First-principles data

Compound  Symmetry  System  Method  Remark  Change in relaxed ideal work of fracture per Al atom (energy at the new surface minus that in the bulk, negative if embrittling) [eV]  Relative change in relaxed cleavage energy compared with the pristine crystal [%]
Rh  Fm-3m  cleavage fracture on a (111) plane decorated with Al_Rh substitutional defects, aluminum sheet concentration 4.0/nm², equivalent to 1 in every 4 primitive planar cells, neutral supercell, split at an interlayer distance of 2.19 Å  PBEsol on rescaled r2SCAN geometries  the same calculation in r2SCAN missed its lab check  -0.17  -2.3
Ru  P6$_{3}$/mmc  cleavage fracture on a (0001) plane decorated with Al_Ru substitutional defects, aluminum sheet concentration 3.95/nm², equivalent to 1 in every 4 primitive planar cells, neutral supercell, split at an interlayer distance of 2.13 Å  PBEsol on rescaled r2SCAN geometries  the same calculation in r2SCAN missed its lab check; may be of another magnetic state  -0.96  -10.0